Calculated properties

| crystal | space group | system | method | remark | result |
|---|---|---|---|---|---|
| AuRbCsP | Amm2 | neutral missing Au atom, 32-atom supercell, referenced to the pure elements | LDA | doubtful: it includes the strain energy of another functional's geometry | formation energy 1.82 eV |
| AlFeLa₂O₆(1 0 0) surface | I4/m | 10.8 Å thick film | HSE06 | not the ground state | electron affinity 3.14 eV |
| TiPdZn2 | F-43m | - | rMS-RPBEl | doubtful: it includes the strain energy of another functional's geometry | formation energy -0.43 eV per atom |
| BiPt₂Sb | P6̄m2 | neutral Bi on the Sb site, 32-atom supercell, referenced to the pure elements | HSE06 | doubtful: it includes the strain energy of another functional's geometry | formation energy 0.16 eV |